DFT results

At the HSE level, Pb2Zn3CdO6 (C2) (remark: doubtful: two programs disagree under PBEsol) shows a mean distance from the Pb site to its 8 nearest neighbours of 2.760 Å.